| Compound | Symmetry | Method | Result |
|---|---|---|---|
| RaAgAmSe₃ | Cmcm | r2SCAN+rVV10 | average volume of silver atoms by Bader partitioning 20.4 Å3; average volume of radium atoms by Bader partitioning 30.8 Å3; average volume of americium atoms by Bader partitioning 20.9 Å3; average volume of selenium atoms by Bader partitioning 32.5 Å3 |
| CuCrO3 | C2/m | r2SCAN+U | theoretical band gap 0.00 eV |
| Pt₃Cd | Pm3̄m | r2SCAN | CIELAB lightness L* 85; CIELAB red-green coordinate a* -1; CIE b* 7; CIELAB chroma C* 7 |
| TlGaTe₂ | I4/mcm | r2SCAN+rVV10 | Vzz(Te) -27.8 ×10²¹ V/m²; EFG asymmetry parameter η at the Te site 0.70 |
| HfRh8Sb2 | Immm | r2SCAN | atomic volume 16.0 Å3/atom |
| La₄CuAl₃ | P4/mmm | r2SCAN | Vzz(Cu) -1.34 ×10²¹ V/m²; EFG asymmetry parameter η at the Cu site 0.00; absolute value of the nuclear quadrupole coupling constant of copper 7.13 MHz; highest ν_NQR(Cu) 3.56 MHz |
| SrNi₂In | R3̄m | r2SCAN | plasma energy ħω_p 4.86 eV; vF,rms 5.40 ×10⁵ m/s; ρ0λ product 11.7 ×10⁻¹⁶ Ω m²; smallest principal plasma frequency 2.41 eV; maximum plasma frequency 5.70 eV; electrical resistivity times electron mean free path (ρ·λ) for transport along the best axis 8.64 ×10⁻¹⁶ Ω m² |
| KSc(SeO₃)₂ | Pnma | r2SCAN shifted to the HSE06 gap | long-wavelength index of refraction 1.81; electronic dielectric constant 3.27; refractive index at a wavelength of 589 nm 1.84; Δn (long-wavelength limit) 0.113; Δn(589 nm) 0.123; constringence 37 |